Na2LiNi3O6 (P-1), (001) surface, 12.4 Å film by DFT (PBEsol) → WF 3.49 eV
niobium monophosphide (I4_1md, tetragonal), (110) surface plane, film thickness 4.7 Å by r2SCAN meta-GGA → WF 4.62 eV
Nb-Mo compound NbMo2 (P-3m1, trigonal), (10-10) surface plane, film thickness 11.6 Å by r2SCAN meta-GGA → WF 3.96 eV
vanadium niobium sulfide (VNbS4) (Cmmm, orthorhombic), (010) surface plane, film thickness 4.1 Å by vdW-DF-cx → WF 5.27 eV